Simulation summary

r2SCAN predicts that FePd6 in R-3m (remark: the magnetic order is undecided) has a largest site-resolved magnetic moment of 3.60 μB, a μ_0M of 0.54 T, a magnitude of the spin polarisation P at the Fermi energy of 2 % and a magnetic energy difference ΔE = E_other − E_FM (lowest-energy other order) of 2 meV per magnetic atom.

r2SCAN+U predicts that PbMn2O6 in No. 162 has a largest site-resolved magnetic moment of 2.55 μB, a μ_0M of 0.00 T and a magnetic energy difference ΔE = E_other − E_FM (lowest-energy other order) of -1 meV per magnetic atom.

r2SCAN predicts that Sr2Co2Ge2N in No. 12 has a largest site-resolved magnetic moment of 1.19 μB, a μ_0M of 0.00 T, a magnitude of the spin polarisation P at the Fermi energy of 0.00 % and a magnetic energy difference ΔE = E_other − E_FM (lowest-energy other order) of -11 meV per magnetic atom.

r2SCAN+U gives Mg2NiO3 in No. 12 a largest site-resolved magnetic moment of 1.69 μB, a μ_0M of 0.00 T and a magnetic energy difference ΔE = E_other − E_FM (lowest-energy other order) of -2 meV per magnetic atom.

r2SCAN gives PbIr2O6 in P-31m a largest site-resolved magnetic moment of 0.43 μB, a μ_0M of 0.19 T, a magnitude of the spin polarisation P at the Fermi energy of 67 % and a magnetic energy difference ΔE = E_other − E_FM (lowest-energy other order) of 5 meV per magnetic atom.

When YFeO3 (Pnma) is measured, the saturation magnetisation is 0.0105 T (orthoferrite, weak net moment). r2SCAN+U predicts that YFeO3 in R-3c has a largest site-resolved magnetic moment of 3.93 μB, a μ_0M of 0.00 T and a magnetic energy difference ΔE = E_other − E_FM (lowest-energy other order) of -232 meV per magnetic atom.

r2SCAN+rVV10 gives Ti8Nb in No. 191 a largest site-resolved magnetic moment of 0.60 μB, a μ_0M of 0.00 T, a magnitude of the spin polarisation P at the Fermi energy of 0.00 % and a magnetic energy difference ΔE = E_other − E_FM (lowest-energy other order) of -8 meV per magnetic atom.

r2SCAN+U gives KMnPO4 in No. 2 a largest site-resolved magnetic moment of 4.12 μB, a μ_0M of 0.00 T and a magnetic energy difference ΔE = E_other − E_FM (lowest-energy other order) of -4 meV per magnetic atom.